First-principles data

r2SCAN+rVV10 run on Be2CrF6 [C2/c] finished: calculated density = 2.96 g/cm^3, decomposition energy (negative if stable) = 50 meV per atom, cohesive energy (E_coh) = 5.10 eV atom⁻¹
r2SCAN meta-GGA run on LiScCl3 [Fddd] finished: maximum on-site magnetic moment = 0.61 μ_B, J_s = 0.00 T, energetic preference for ferromagnetism over the lowest-lying alternative ordering = -4 meV per magnetic atom